Calculated properties

Crystal & Space group & System & Theory & Remark & Result \\
\hline
alpha-quartz SiO2 & P3221 & Al on Si's site next to Sn on Si's site, charge 0, spin 1/2, about C1 symmetry, nucleus: Si with 4 O at 1.59 to 1.62 Å, 3.34 Å from the atom with the most spin & HSE06 hybrid DFT & HSE06, which gave the structure, may spread the hole too far & local spin population from Voronoi analysis -0.001 electrons \\
bare Ag(111) & - & surface Ag atom (bonded to 9 Ag, and to Cl and Mo of the adsorbate; level with the adsorbate-free surface's top heavy atom) beside the adsorbed product of the step MoCl5 → MoCl4* + Cl*, coverage 0.87 per nm² & r2SCAN ΔSCF on r2SCAN+rVV10 geometries & its lab check passed, but had no case like this; may be in another magnetic state; the product may have lower forms & Ag 3d5/2 XPS shift due to initial-state effects, measured from the substrate's own peak -0.23 eV \\
solid C12H36ClN2SbSi4 (SMILES C[Si](C)(C)[N]([Sb]([Cl])[N]([Si](C)(C)C)[Si](C)(C)C)[Si](C)(C)C) & - & molecular crystal, SG P21/c, 4 f.u./primitive cell & rev-vdW-DF2 & this method missed its lab check on differences between like compounds; this functional's sublimation energies depend on the pseudopotentials & sublimation energy at 0 K without ZPE 125.9 kJ mol⁻¹; enthalpy of sublimation at 298 K, estimated as the static sublimation energy minus 2RT 120.9 kJ mol⁻¹; energy required to separate the crystal into isolated molecules frozen at their crystal geometry 133.6 kJ mol⁻¹; molecular relaxation energy (gas-phase minimum minus isolated molecule at its crystal geometry) -7.7 kJ mol⁻¹ \\
Ru(10-10) with 9.8×10¹⁴ cm⁻² O adsorbed on the terrace & - & etch step *RuO + *O → RuO2(g) (the Ru is an adatom, and takes O from the terrace), 0.92 nm^2 surface supercell & r2SCAN+rVV10 & r2SCAN+rVV10's magnetism here may be an artefact & interatomic Ru-O distance in the activated complex (bond made by the reaction) 2.08 angstrom; Ru-O interatomic distance at the saddle point, shorter of two bonds the reaction breaks 2.05 angstrom; Ru-O interatomic distance at the saddle point, longer of two bonds the reaction breaks 2.28 angstrom; lower bound on the imaginary frequency of the first-order saddle point 166 1/cm \\
gas-phase dissociative ionization e⁻ + Ge(NH2)(dmamp) → Ge(dmamp)⁺ + NH2 + 2 e⁻ & - & dmamp: 1-dimethylamino-2-methyl-2-propoxo & PBE0-D3(BJ)//ωB97X-D3(BJ) & not checked against measurements & thermochemical onset at 0 K 8.57 eV \\
ZrSi₂ & No. 63 & manganese at an interstitial site (Mnᵢ) & r2SCAN meta-GGA & - & QTAIM atomic charge q(Mn) -0.67 e; local magnetic moment on Mn 0 Bohr magnetons; relaxation volume 10.5 Å³; nearest Mn–Si separation 2.21 angstrom \\
(01-12) surface of α-AlF₃ at its pentacoordinate site & - & ligand transfer F* + HCl → Cl* + HF, which hands Cl to a top Al atom (originally bonded to 5 F), 1.92 nm^2 surface supercell & ωB97M-V//r2SCAN+rVV10 & not checked against measurements; the ligand ends on another atom & net reaction energy including product desorption, relative to the separated reactants 0.31 eV \\
gaseous GaMe(OH) & - & name: hydroxo(methyl)gallium & G0W0@ωB97X-D3(BJ)//ωB97X-D3(BJ) & not checked against measurements & binding energy of occupied level 1 counted down from the HOMO, degenerate levels counted once 7.8 eV; binding energy of occupied level 2 counted down from the HOMO, degenerate levels counted once 10.9 eV; binding energy of occupied level 3 counted down from the HOMO, degenerate levels counted once 11.4 eV; binding energy of occupied level 4 counted down from the HOMO, degenerate levels counted once 11.6 eV; binding energy of occupied level 5 counted down from the HOMO, degenerate levels counted once 12.6 eV; binding energy of occupied level 6 counted down from the HOMO, degenerate levels counted once 13.3 eV \\
gas-phase dissociation Mn(OH)(Me-amd)⁺ → Mn(OH) + Me-amd⁺ (rearranged) & - & Me-amd: N,N'-dimethylacetamidinato & ωB97M-V//ωB97X-D3(BJ) & not checked against measurements & 0 K dissociation energy 4.81 eV \\
amorphous InGaZnO_x (In/Ga/Zn molar ratio 2/1/1) & - & O atom (of those within 4 Å) whose 1s level changes most at an O vacancy holding two H (charge 0) & LAK on r2SCAN geometries & such values missed their lab check; a learned potential made the glass; some sites include a lasting rearrangement of the glass & mean abs(C_Q) of ¹⁷O over 8 sites 2.52 MHz; minimum magnitude of the ¹⁷O quadrupolar coupling constant C_Q over 8 sites 1.43 MHz; largest absolute ¹⁷O NQCC (C_Q) of 8 oxygen sites 4.20 MHz; variability (1 SD) in the magnitude of the ¹⁷O QCC (C_Q) across 8 sites 0.92 MHz \\
reaction MoHCp(CO)3* + O* → MoH(CO)3* + cyclo[CH(O)CHCHCHCH]* on Mo(110) precovered with 11.4 O per nm² & - & cell cross-section 1.75 nm^2 & harmonic transition-state theory on rev-vdW-DF2 & this method missed its lab check on clean surfaces' barriers; a bond is so stretched that an adsorbate may be little more than its pieces; it may split as it lands; the layer rearranges into a lower form than its reference; the layer has a lower arrangement that the search missed; the barrier may be far too high, as the path may not begin at the reactant's lowest pose; only an estimate, as no saddle converged; may be too fast, as any rise to the separated fragments isn't counted & log10 of the site-normalized forward rate constant in s⁻¹ at unit coverages, 200 °C -23.5; log10 of the site-normalized forward rate constant in s⁻¹ at unit coverages, 300 °C -16.8; log10 of the site-normalized forward rate constant in s⁻¹ at unit coverages, 400 °C -12.1 \\
aqueous-phase Si–N bond scission by F⁻/NH₄⁺ in the SiN_x model cluster Si(NH₂)₂(OH)-N(SiH₃)₂ & - & reactants plus 3 explicit H2O, preformed etchant complex conc. 1 M, associative mechanism & ωB97M-V/C-PCM//B3LYP-D4 & this method missed its lab check & reactant-complex free energy at 25 °C, referenced to the free reactants 13.8 kJ mol⁻¹; Gibbs free energy change at 25 °C from the separated reactants to transition state 1 (Si-F bond-forming step) 51.3 kJ mol⁻¹; ΔG(INT1, adduct) at 25 °C relative to separated reactants -2.9 kJ mol⁻¹; Gibbs free energy change from the isolated reactants to the second transition state (hydrogen transfer) at 25 °C 45.9 kJ mol⁻¹; G(INT2, adduct) − G(separated reactants) at 25 °C 30.0 kJ mol⁻¹; free energy of the third transition state (Si–O bond forming, hydrogen transfer) with respect to the isolated reactants at 25 °C 57.0 kJ mol⁻¹ \\
HF₂⁻ attack on a Sn(OH)₃-OSn(OH)₃ cluster representing SnO₂ with Sn–O bond rupture in aqueous medium & - & no further explicit solvent waters, etchant at 1 M, metal binds the new group first & ωB97M-V/SMD//B3LYP-D4 & this method missed its lab check; includes the metal's uptake of water; the metal may hold too few waters; with so few waters the separated reactants lie too high, so the etchant seems too reactive; forms with a further bridge, which can be much lower, were left out & electronic energy ΔE of intermediate 1 (bond unbroken, new ligand other than H₂O on the metal centre) with respect to the free reactants -108.1 kJ mol⁻¹; E_el(TS2, Sn–F forming) − E_el(separated reactants) -81.7 kJ mol⁻¹; second-intermediate electronic energy (bond not yet cleaved, incoming non-water group coordinated to the metal, zero at infinitely separated reactants) -156.9 kJ mol⁻¹; E_elec(TS3, H transfer) − ΣE_elec(isolated reactants) -92.8 kJ mol⁻¹ \\
H₂O adsorbed on Ir(111) precovered with 2.5 Me-amd per nm² & - & 1.61 nm² cell, Me-amd: N,N'-dimethylacetamidinate & r2SCAN+rVV10//rev-vdW-DF2 & the same calculation in rev-vdW-DF2 missed its lab check on clean surfaces & adsorption energy (negative values indicate binding) -0.62 eV \\
the reaction Al(C2H5)3Cl* + Cu* → Al(C2H5)2Cl* + Cu(C2H5)* on Al/Cu-terminated η2-CuAl(001) (axes b < c < a) & - & - & rev-vdW-DF2 & this method missed its lab check; the saddle is only one stage's, and another may be higher; DFT didn't follow the whole path & activation barrier with respect to the separately adsorbed reactants 0.62 eV \\
splitting of surface-bound SiH₃Cl into adsorbed SiH₂Cl and one hydrogen adatom on the silicon-terminated (10-12) face of NbSi₂ precovered with 6.5 bromine atoms per square nanometer & - & cell cross-section 1.53 nm^2 & optB88-vdW//rev-vdW-DF2 & not checked against measurements; the surface itself rearranges & energy change of the surface reaction, each species adsorbed on its own 0.29 eV \\